{"formula": "CuNi4Ti", "sg": "F-43m", "case": "point defect Mo_Ti, sublattice concentration 1/4", "xc": "PBEsol+DMFT", "largest paramagnetic-state d-shell local moment at long times [Bohr magnetons]": 0.158, "largest instantaneous d-shell moment m_inst [Bohr magnetons]": 1.834}
{"formula": "LiO3Ru(11-20) surface", "sg": "R-3c", "case": "5.1 Å thin film", "xc": "PBEsol+DMFT", "largest paramagnetic-state d-shell local moment at long times [Bohr magnetons]": 0.721, "largest instantaneous d-shell moment m_inst [Bohr magnetons]": 1.811, "mass enhancement m*/m": 1.702}